Calculated properties

Ti₄NiIr [P4/mmm, No. 123] was studied in r2SCAN, where its states at Fermi level with spin-orbit coupling equals 0.57 per eV per atom and its cohesive energy with spin-orbit coupling equals 5.44 eV/atom. Within r2SCAN, Hf₄CrZn₃ [P4/mmm, No. 123] is found to have a states at Fermi level with spin-orbit coupling of 0.49 per eV per atom and a cohesive energy with spin-orbit coupling of 4.15 eV/atom. Within r2SCAN, TaNb₆Bi [Pm3̄, No. 200] is found to have a states at Fermi level with spin-orbit coupling of 0.50 per eV per atom. Within r2SCAN, Sr2PuZrN4 [P2/m] is found to have a states at Fermi level with spin-orbit coupling of 0.017 per eV per atom. Sc₄Bi₃As [Cmmm, No. 65] was studied in r2SCAN+rVV10, where its states at Fermi level with spin-orbit coupling equals 0.17 per eV per atom. Within r2SCAN, LaPtAl₄Ge₂ [R3̄m, No. 166] is found to have a states at Fermi level with spin-orbit coupling of 0.19 per eV per atom. Sc₈OsAg₂ [C2/m, No. 12] was studied in r2SCAN, where its states at Fermi level with spin-orbit coupling equals 0.29 per eV per atom. Y₂PtAl₆Ge₄ [R3̄m, No. 166] was studied in r2SCAN, where its states at Fermi level with spin-orbit coupling equals 0.20 per eV per atom.